{"compound": "beryllium gold oxide (BeAu2O4)", "space_group": "P4/nmm", "method": "DD-r²SCANH with spin-orbit coupling", "excess of the least direct gap over the band gap by DD-r2SCANH [eV]": 0.14}
{"compound": "Ga16Al15Si2As31", "space_group": "R3m", "method": "r²SCANh", "calculated band gap [eV]": 1.3}
{"compound": "strontium holmium telluride (SrHo2Te4)", "space_group": "R-3m", "method": "r²SCAN+rVV10", "energy of formation [eV/atom]": -1.7}
{"compound": "EuHf17(CN2)9N17F", "space_group": "P3m1", "method": "DFT (r2SCAN)", "bulk modulus [GPa]": 160}